{"compound": "PdSBr", "space_group": "C2/m", "system": "+3% biaxial strain in the (001) plane", "method": "HSE12", "calculated bandgap energy [eV]": 1.68}
{"compound": "SrMnTeO6", "space_group": "P312", "method": "hybrid DFT (HSE06)", "calculated bandgap energy [eV]": 4.02}
{"compound": "Bi2AlS4I", "space_group": "C2/m", "system": "+1% biaxial strain in the (001) plane", "method": "DFT (r2SCAN)", "calculated bandgap energy [eV]": 1.81}
{"compound": "CdZn4SSe4", "space_group": "I-4m2", "method": "evGW0@r2SCAN", "calculated bandgap energy [eV]": 2.44}
{"compound": "Ca2FePbO6", "space_group": "I4/m", "system": "on the lattice of Sr2FePbO6", "method": "hybrid DFT (HSE06)", "calculated bandgap energy [eV]": 0.00}
{"compound": "NbCo2NiSi5", "space_group": "P3m1", "method": "r2SCAN+rVV10", "calculated bandgap energy [eV]": 0.00}
{"compound": "Sr2GeS3", "space_group": "C2/c", "method": "evGW0@PBEsol", "calculated bandgap energy [eV]": 3.23}
{"compound": "C8H8I4", "space_group": "P2_1/c", "system": "+3% uniaxial strain along [010]", "method": "HSE06+D3(BJ)", "calculated bandgap energy [eV]": 3.51}
{"compound": "HfPd6Al", "space_group": "Cmmm", "system": "P4/mmm order", "method": "hybrid DFT (HSE06)", "calculated bandgap energy [eV]": 0.00}
{"compound": "AsAl3N3Sb", "space_group": "Cm", "system": "on the lattice of InAl3N3Sb", "method": "optB88-vdW", "calculated bandgap energy [eV]": 0.00}
{"compound": "reidite (ZrSiO4)", "space_group": "I41/a", "experiment": "ZrSiO4 (amorphous): band gap = 6.0 eV", "method": "r2SCAN0", "calculated bandgap energy [eV]": 7.20}
{"compound": "C4Br6", "space_group": "C2/m", "method": "SCAN0", "calculated bandgap energy [eV]": 5.39}
{"compound": "LuCrB4", "space_group": "Cmmm", "method": "OFR2", "calculated bandgap energy [eV]": 0.00}
{"compound": "MnRh2Pt6", "space_group": "C2/m", "system": "on the lattice of MnRh2Ni6", "method": "HISS", "calculated bandgap energy [eV]": 0.00}
{"compound": "Y3AsS3", "space_group": "Cm", "system": "on the lattice of In3AsS3", "method": "GW (G0W0@r2SCAN)", "calculated bandgap energy [eV]": 2.59}
{"compound": "CoCl3", "space_group": "C2/m", "method": "QSGW", "calculated bandgap energy [eV]": 4.59}
{"compound": "high-temperature BaSiO3", "system": "at 3 GPa", "method": "DD-r2SCANH", "calculated bandgap energy [eV]": 8.36}
{"compound": "MoAl12", "space_group": "Im-3", "method": "rMGGAC", "calculated bandgap energy [eV]": 0.00}
{"compound": "K2MnS2", "space_group": "Ibam", "system": "+1.5% uniaxial strain along [100]", "method": "r2SCAN0", "calculated bandgap energy [eV]": 3.93}
{"compound": "SbSe2", "space_group": "C2/m", "system": "on the lattice of AsSe2", "method": "HSE06+D3", "remark": "doubtful: the cell's symmetry or starting geometry may have kept it from a lower structure", "calculated bandgap energy [eV]": 0.88}
{"compound": "Nb4Ru4CN3", "space_group": "Amm2", "method": "DFT-PBEsol", "calculated bandgap energy [eV]": 0.00}
{"compound": "Ca5MgTe5S", "space_group": "Cm", "method": "GW (G0W0@r2SCAN)", "calculated bandgap energy [eV]": 3.16}
{"compound": "Sn2Cd2SeTe3", "space_group": "I4/mmm", "method": "DFT-PBEsol", "calculated bandgap energy [eV]": 0.00}
{"compound": "C4H12CuN2O4", "space_group": "P21/c", "method": "HSE06+D3", "calculated bandgap energy [eV]": 3.92}